Task: estimate the HSE06-D3(BJ)//r²SCAN+rVV10 result for the etch step (*Si)2(*SiH)Si(NH2) + HF(g) + HF(g) → (*Si)(*SiH)SiF(NH2) + *SiH + HF(g) (HF breaking the Si-Si back bond, with a second HF as the proton's relay) on silicon (100)-(2×1) surface whose dimers each carry one NH$_{2}$ and one H, with NH$_{2}$ always on the same side of the row (1.18 nm² cell) (remark: r2SCAN+rVV10 missed its lab check on barriers; a higher saddle may lie on the way; a lower path may exist; the relay never takes the proton).
Answer: E$_{a}$ (from the adsorbed state) 2.28 eV, saddle-point energy relative to the separated-reactant asymptote 0.73 eV and ΔE‡_rev (from an intermediate) 1.66 eV